Computed values

Task: estimate the MACE-MPA-0 (machine-learned potential) result for BaLa₂PbO₆ (R3̄) (remark: without LO-TO splitting).
Answer: maximum zone-center phonon frequency (no LO-TO splitting) 548 cm^-1

Task: estimate the r²SCAN+D4 result for SbNS₂Cl₆ (Immm).
Answer: hole effective mass mh* harmonically averaged over directions 1.706 m_e

Q: What does MACE-MPA-0 (machine-learned potential) give for Mn₅In₂Al (I4/mmm) (remark: doubtful: it relaxed to a cell whose proportions differ from the given one's by over 8%)?
A: The C44 is 89.36 GPa, the Poisson's ratio (Hill) is 0.288, the longitudinal wave speed cL in a polycrystal is 4.829 km s⁻¹, the transverse wave speed cT in a polycrystalline solid is 2.634 km s⁻¹ and the Debye temperature ΘD from the average sound velocity is 354.7 K.

Task: estimate the DFT (r2SCAN) result for Ti4FeRh (P4/mmm) (-1.5% uniaxial strain along [110], other dimensions held).
Answer: mean distance to the closest neighbouring atom 2.594 angstrom, smallest first-neighbour distance of rhodium 2.638 angstrom and maximum distance from Rh to its first-shell neighbors 2.664 angstrom